| compound | symmetry | case | method | result |
|---|---|---|---|---|
| N | C2/c | at 4 GPa | HSE06+D3 | mean electron mass 1.36 electron masses |
| LiMgFeO₃ | Imm2 | uniaxial strain ε = -1.5% along [001] | PET-OMat-S (machine-learned potential) | volume 9.3 Å³ per atom |